First-principles data

With r2SCAN, we obtain for Zr substituted for Al at the (211) twin boundary of θ-phase CuAl2 (solute coverage of one atom per 0.74 nm²) (remark: not checked against measurements) a segregation energy from a substitutional site in bulk CuAl2 (negative if bound) (most stable site) of -0.39 eV.